Relaxed structures from a DFT study of the reaction C6H9* + H2 → BuCCH + H* at a full inhibitor layer of 1-hexyne (bound by BuCCH → C6H9* + ½ H2; 6.1 per nm²) on bare Cu(111)

They can include metastable forms and reference structures, such as a clean host or a free molecule. Learned potentials proposed many of the starting structures, and made any amorphous part.

A slab (C48Cu108H73), relaxed in r2SCAN+rVV10 with the first 54 atoms held:
229
Lattice="13.0813 0 0 -6.5407 11.3288 0 0 0 30" pbc="T T F"
Cu 2.907 0 6
Cu 7.267 0 6
Cu 11.628 0 6
Cu 0.727 1.259 6
Cu 5.087 1.259 6
Cu 9.448 1.259 6
Cu -1.454 2.518 6
Cu 2.907 2.518 6
Cu 7.267 2.518 6
Cu 0.727 3.776 6
Cu 5.087 3.776 6
Cu 9.448 3.776 6
Cu -1.454 5.035 6
Cu 2.907 5.035 6
Cu 7.267 5.035 6
Cu -3.634 6.294 6
Cu 0.727 6.294 6
Cu 5.087 6.294 6
Cu -1.454 7.553 6
Cu 2.907 7.553 6
Cu 7.267 7.553 6
Cu -3.634 8.811 6
Cu 0.727 8.811 6
Cu 5.087 8.811 6
Cu -5.814 10.07 6
Cu -1.453 10.07 6
Cu 2.907 10.07 6
Cu 1.454 0 8.056
Cu 5.814 0 8.056
Cu 10.174 0 8.056
Cu -0.727 1.259 8.056
Cu 3.634 1.259 8.056
Cu 7.994 1.259 8.056
Cu 1.454 2.518 8.056
Cu 5.814 2.518 8.056
Cu 10.174 2.518 8.056
Cu -0.727 3.776 8.056
Cu 3.634 3.776 8.056
Cu 7.994 3.776 8.056
Cu -2.907 5.035 8.056
Cu 1.454 5.035 8.056
Cu 5.814 5.035 8.056
Cu -0.727 6.294 8.056
Cu 3.634 6.294 8.056
Cu 7.994 6.294 8.056
Cu -2.907 7.553 8.056
Cu 1.454 7.553 8.056
Cu 5.814 7.553 8.056
Cu -5.087 8.811 8.056
Cu -0.727 8.811 8.056
Cu 3.634 8.811 8.056
Cu -2.907 10.07 8.056
Cu 1.454 10.07 8.056
Cu 5.814 10.07 8.056
Cu 2.176 1.246 10.061
Cu 6.538 1.252 10.071
Cu 10.897 1.253 10.071
Cu -0.007 2.517 10.111
Cu 4.372 2.509 10.115
Cu 8.717 2.509 10.121
Cu 2.166 3.777 10.111
Cu 6.529 3.764 10.129
Cu 10.893 3.759 10.129
Cu -0.006 5.027 10.076
Cu 4.353 5.026 10.077
Cu 8.714 5.033 10.068
Cu -2.18 6.281 10.122
Cu 2.182 6.283 10.131
Cu 6.539 6.287 10.119
Cu -0.003 7.534 10.118
Cu 4.351 7.538 10.12
Cu -2.192 8.81 10.089
Cu 2.174 8.804 10.073
Cu 6.54 8.811 10.084
Cu -4.368 10.042 10.095
Cu -0.002 10.058 10.13
Cu 4.354 10.062 10.122
Cu -2.177 11.314 10.121
Cu 2.171 11.317 10.123
Cu 6.53 11.297 10.125
Cu 8.72 7.549 10.152
Cu 2.888 0.029 12.12
Cu 9.454 1.249 12.146
Cu 0.748 1.264 12.1
Cu 2.888 2.482 12.092
Cu 7.265 2.51 12.15
Cu 7.265 5.016 12.147
Cu -1.457 7.535 12.147
Cu 5.084 8.811 12.135
Cu 7.262 0.011 12.166
Cu 11.641 0 12.171
Cu 5.051 1.253 12.174
Cu -1.435 2.508 12.163
Cu 0.745 3.742 12.205
Cu 5.067 3.764 12.181
Cu 9.443 3.774 12.163
Cu -1.443 5.009 12.152
Cu 2.906 5.002 12.165
Cu -3.628 6.299 12.157
Cu 0.734 6.267 12.154
Cu 5.086 6.289 12.151
Cu 2.895 7.55 12.171
Cu 7.258 7.54 12.17
Cu -3.622 8.833 12.236
Cu 0.724 8.789 12.154
Cu -5.789 10.084 12.235
Cu -1.435 10.085 12.175
Cu 2.904 10.069 12.151
H -4.358 10.254 13.111
C 6.619 1.136 13.595
C 10.966 1.119 13.59
C 0.063 4.902 13.597
C 4.448 4.92 13.598
C 8.795 4.901 13.584
C 6.496 8.549 13.613
C -1.911 8.634 13.632
C 2.248 8.691 13.592
C 6.324 1.825 14.585
C 10.651 1.834 14.555
C -0.224 5.557 14.611
C 4.12 5.612 14.575
C 8.478 5.602 14.559
C 6.109 9.235 14.572
C -2.153 9.417 14.563
C 1.957 9.384 14.58
H 10.735 3.622 15.62
H -3.604 10.521 15.563
H 6.172 11.039 15.613
H -1.99 11.201 15.639
C 10.303 2.618 15.721
H 9.214 2.768 15.738
H 6.368 3.599 15.68
C 3.741 6.372 15.747
C 8.11 6.363 15.734
H 7.025 6.537 15.72
H 2.661 6.57 15.71
H -0.117 7.307 15.733
H 4.222 7.359 15.701
H 8.565 7.362 15.674
C 5.764 10.026 15.734
C -2.543 10.254 15.68
H 0.536 10.375 15.732
H 2.111 11.132 15.706
C 5.958 2.584 15.764
H 4.867 2.712 15.781
C -0.573 6.309 15.796
H -1.657 6.489 15.795
C 1.612 10.155 15.757
H 4.674 10.155 15.778
H 11.862 1.888 17.018
C 10.77 1.966 17.03
H 9.607 5.532 17.047
C 8.52 5.672 17.041
H -2.816 8.593 17.03
H 7.366 9.287 16.973
C 6.277 9.399 17.036
C -2.317 9.569 17.034
H 6.055 0.895 17.102
H 10.391 0.939 17.073
H 7.521 1.844 17.056
C 6.429 1.924 17.067
H -0.584 4.608 17.125
H 3.62 4.68 17.079
H 8.087 4.666 17.065
H 0.931 5.483 17.109
H 5.185 5.467 17.069
C -0.157 5.616 17.101
C 4.106 5.662 17.057
H 5.876 8.384 17.126
H 1.479 8.464 17.09
H 3.05 9.231 17.076
C 1.975 9.441 17.066
H -1.247 9.357 17.152
H -3.894 10.558 18.107
H 4.185 0.062 18.179
H 9.223 2.825 18.249
H 10.699 3.756 18.22
H 8.514 7.459 18.233
C -2.814 10.395 18.211
H 6.347 11.211 18.189
C 5.971 2.677 18.307
C 10.315 2.731 18.264
H 4.878 2.758 18.296
H 6.345 3.707 18.265
C -0.599 6.398 18.331
C 8.089 6.449 18.276
H -1.686 6.536 18.298
C 3.713 6.462 18.291
H 7.002 6.585 18.256
H 2.634 6.652 18.27
H -0.173 7.407 18.292
H 4.187 7.449 18.251
C 1.595 10.244 18.301
C 5.908 10.21 18.269
H 0.517 10.438 18.288
H 4.822 10.363 18.287
H 2.073 11.23 18.253
C -2.514 9.73 19.548
H 10.349 1.06 19.649
H 7.515 1.938 19.645
C 6.425 2.017 19.602
H 11.844 1.992 19.614
C 10.755 2.072 19.564
C -0.203 5.722 19.636
H 9.583 5.658 19.641
C 4.089 5.766 19.592
C 8.497 5.773 19.578
H -2.974 8.739 19.606
H 7.439 9.412 19.585
C 6.354 9.55 19.566
C 1.975 9.551 19.602
H 6.021 1.005 19.69
H -0.643 4.723 19.71
H 3.608 4.787 19.667
H 8.059 4.775 19.658
H 0.882 5.607 19.705
H 5.169 5.605 19.655
H 1.483 8.578 19.689
H 5.898 8.562 19.681
H 3.054 9.376 19.656
H -1.437 9.596 19.685
H 10.42 2.64 20.435
H 8.172 6.351 20.446
H 6.079 10.149 20.436
H -2.887 10.321 20.388
H 6.097 2.584 20.476
H -0.533 6.297 20.504
H 3.787 6.354 20.462
H 1.69 10.148 20.471

A slab (C48Cu108H73), relaxed in r2SCAN+rVV10 with the first 54 atoms held:
229
Lattice="13.0813 0 0 -6.5407 11.3288 0 0 0 30" pbc="T T F"
Cu 2.907 0 6
Cu 7.267 0 6
Cu 11.628 0 6
Cu 0.727 1.259 6
Cu 5.087 1.259 6
Cu 9.448 1.259 6
Cu -1.454 2.518 6
Cu 2.907 2.518 6
Cu 7.267 2.518 6
Cu 0.727 3.776 6
Cu 5.087 3.776 6
Cu 9.448 3.776 6
Cu -1.454 5.035 6
Cu 2.907 5.035 6
Cu 7.267 5.035 6
Cu -3.634 6.294 6
Cu 0.727 6.294 6
Cu 5.087 6.294 6
Cu -1.454 7.552 6
Cu 2.907 7.552 6
Cu 7.267 7.552 6
Cu -3.634 8.811 6
Cu 0.727 8.811 6
Cu 5.087 8.811 6
Cu -5.814 10.07 6
Cu -1.454 10.07 6
Cu 2.907 10.07 6
Cu 1.454 0 8.056
Cu 5.814 0 8.056
Cu 10.174 0 8.056
Cu -0.727 1.259 8.056
Cu 3.634 1.259 8.056
Cu 7.994 1.259 8.056
Cu 1.454 2.518 8.056
Cu 5.814 2.518 8.056
Cu 10.174 2.518 8.056
Cu -0.727 3.776 8.056
Cu 3.634 3.776 8.056
Cu 7.994 3.776 8.056
Cu -2.907 5.035 8.056
Cu 1.454 5.035 8.056
Cu 5.814 5.035 8.056
Cu -0.727 6.294 8.056
Cu 3.634 6.294 8.056
Cu 7.994 6.294 8.056
Cu -2.907 7.552 8.056
Cu 1.454 7.552 8.056
Cu 5.814 7.552 8.056
Cu -5.087 8.811 8.056
Cu -0.727 8.811 8.056
Cu 3.634 8.811 8.056
Cu -2.907 10.07 8.056
Cu 1.454 10.07 8.056
Cu 5.814 10.07 8.056
Cu 2.176 1.251 10.039
Cu 6.538 1.255 10.07
Cu 10.898 1.253 10.072
Cu 0.002 2.513 10.129
Cu 4.361 2.508 10.128
Cu 8.721 2.511 10.125
Cu 2.17 3.762 10.13
Cu 6.531 3.764 10.127
Cu 10.895 3.76 10.128
Cu -0.003 5.027 10.075
Cu 4.355 5.028 10.071
Cu 8.715 5.031 10.069
Cu -2.178 6.282 10.124
Cu 2.183 6.283 10.129
Cu 6.541 6.288 10.124
Cu -0.004 7.535 10.124
Cu 4.353 7.54 10.124
Cu 8.718 7.543 10.132
Cu -2.185 8.805 10.078
Cu 2.175 8.806 10.069
Cu 6.533 8.804 10.069
Cu -4.365 10.059 10.121
Cu -0.005 10.06 10.134
Cu 4.362 10.064 10.127
Cu -2.18 11.319 10.121
Cu 2.172 11.316 10.124
Cu 6.534 11.316 10.127
Cu 2.889 0.028 12.136
Cu 0.766 1.252 12.149
Cu 9.453 1.251 12.148
Cu 7.272 2.516 12.15
Cu 7.263 5.024 12.148
Cu 5.087 6.287 12.149
Cu 5.088 8.802 12.149
Cu 2.916 10.069 12.149
Cu 7.262 0.003 12.169
Cu 11.64 0.006 12.177
Cu 5.08 1.251 12.163
Cu -1.432 2.506 12.159
Cu 2.89 2.476 12.153
Cu 0.731 3.763 12.208
Cu 5.067 3.761 12.177
Cu 9.447 3.779 12.169
Cu -1.446 5.014 12.152
Cu 2.908 5.004 12.159
Cu -3.628 6.294 12.152
Cu 0.738 6.279 12.153
Cu -1.451 7.54 12.161
Cu 2.899 7.548 12.169
Cu 7.26 7.556 12.169
Cu -3.643 8.823 12.166
Cu 0.726 8.801 12.151
Cu -5.806 10.078 12.161
Cu -1.461 10.086 12.169
H 2.186 1.242 13.154
C 6.632 1.136 13.596
C 10.966 1.127 13.596
C 0.066 4.924 13.606
C 4.448 4.913 13.595
C 8.788 4.909 13.589
C -2.071 8.63 13.597
C 2.262 8.688 13.589
C 6.608 8.68 13.594
C -2.508 9.501 14.378
C 6.316 1.823 14.581
C 10.626 1.826 14.564
C -0.265 5.615 14.583
C 4.122 5.608 14.57
C 8.426 5.581 14.568
C 1.962 9.388 14.57
C 6.265 9.359 14.576
H 4.049 0.011 15.38
H -4.03 10.497 15.415
C -2.944 10.345 15.48
H 10.659 3.612 15.636
H -0.221 7.404 15.649
C 10.251 2.596 15.731
H 4.848 2.735 15.747
H 9.159 2.719 15.742
H 6.377 3.579 15.702
C 8.022 6.324 15.744
C -0.662 6.4 15.733
C 3.74 6.368 15.742
H 6.931 6.455 15.729
H -1.749 6.558 15.696
H 2.667 6.594 15.686
H 4.247 7.343 15.718
H 8.437 7.34 15.687
C 5.887 10.117 15.75
C 1.61 10.155 15.746
H 4.801 10.279 15.737
H 0.531 10.362 15.727
H 2.096 11.14 15.693
H 6.329 11.121 15.691
C 5.935 2.575 15.758
C -2.577 9.729 16.837
H -3.009 8.723 16.902
H -1.489 9.59 16.883
H 11.821 1.894 17.032
C 10.727 1.953 17.041
H 9.547 5.533 17.048
C 8.457 5.646 17.049
H 7.392 9.277 17.046
H 5.939 0.865 17.072
H 10.365 0.92 17.084
H 7.44 1.761 17.073
C 6.351 1.88 17.061
H 8.049 4.63 17.079
H 3.534 4.675 17.061
H -0.691 4.753 17.128
H 5.13 5.397 17.078
H 0.817 5.64 17.111
C 4.06 5.635 17.052
C -0.271 5.763 17.073
H 5.864 8.429 17.091
H 1.524 8.452 17.066
H 3.071 9.268 17.065
C 1.989 9.444 17.052
C 6.307 9.43 17.055
H 3.933 0.243 17.95
C -3.041 10.567 18.021
H -4.127 10.704 17.966
H 10.621 3.744 18.226
H -1.834 6.716 18.199
H 8.429 7.432 18.243
H -0.329 7.603 18.187
H 6.351 11.219 18.246
C 5.897 2.635 18.302
H 4.807 2.747 18.276
C 10.255 2.712 18.273
H 9.162 2.784 18.256
H 6.301 3.653 18.274
C 3.684 6.445 18.285
C 8.017 6.417 18.286
H 6.927 6.538 18.266
C -0.746 6.591 18.26
H 2.613 6.674 18.254
H 4.194 7.415 18.251
C 1.574 10.227 18.288
C 5.903 10.219 18.292
H 0.491 10.392 18.261
H 4.819 10.379 18.278
H 2.027 11.225 18.255
H -1.582 9.812 19.44
C -2.665 9.933 19.354
H -3.11 8.939 19.455
C 6.315 1.951 19.596
H 11.797 2.01 19.629
C 10.706 2.065 19.575
H 9.525 5.645 19.645
C 4.021 5.734 19.588
C 8.437 5.746 19.586
C -0.37 5.971 19.598
H 7.389 9.399 19.644
C 1.955 9.533 19.589
C 6.305 9.532 19.589
H 5.89 0.946 19.664
H 10.322 1.045 19.662
H 7.402 1.85 19.656
H 8.012 4.742 19.667
H 3.501 4.774 19.656
H -0.805 4.973 19.704
H 5.093 5.531 19.661
H 0.714 5.867 19.692
H 1.482 8.549 19.663
H 5.851 8.54 19.668
H 3.036 9.38 19.653
H -3.002 10.538 20.199
H 10.356 2.628 20.443
H -0.721 6.578 20.436
H 5.984 2.514 20.471
H 3.735 6.332 20.456
H 8.108 6.32 20.455
H 1.647 10.117 20.458
H 5.996 10.111 20.462
